Calculations on nickel at the lanthanum position in hexagonal lanthanum oxide (total spin moment of 2 μB in the -1 charge state and 1 μB in the -2 charge state, with a metastable structure in the -2 charge state) with hybrid DFT (HSE06) (remark: it has rearranged away from the named sites; one vibration describes it poorly; the host also self-traps holes; such barriers missed their lab check, and real ones can be far lower) yield a Marcus-theory energy barrier to hole capture, initial charge -2 of 0.70 eV.

With DD-r²SCAN, we obtain for carbon at the silicon position in β-silicon nitride (total magnetization (μB): 0 for q = -2, 1 for q = -3) (remark: one charge is never the lowest (negative U); other motions may carry the capture; one vibration describes it poorly; the carrier changes its orbital on the way; from an extrapolated curve; such barriers missed their lab check, and real ones can be far lower) a Marcus-theory energy barrier to hole capture, initial charge -3 of 1.05 eV.

Calculations on arsenic at the gallium position in zinc-blende gallium phosphide (total magnetization (μB): 0 for q = 0, 1 for q = -1) with DFT (r2SCAN) (remark: other motions may carry the capture; the carrier changes its orbital on the way; from an extrapolated curve; such barriers missed their lab check, and real ones can be far lower) yield a Marcus-theory energy barrier to hole capture, initial charge -1 of 0.92 eV.

With hybrid DFT (HSE06), we obtain for interstitial H next to interstitial O in monoclinic HfO2 (space group P21/c) (net spin 0 μB at charge +1 and 1 μB at charge 0, in a metastable form at charge 0) (remark: a lower electronic state was found; one charge is never the lowest (negative U); the host also self-traps holes; from an extrapolated curve; such barriers missed their lab check, and real ones can be far lower) a Marcus-theory energy barrier to hole capture, initial charge 0 of 0.05 eV.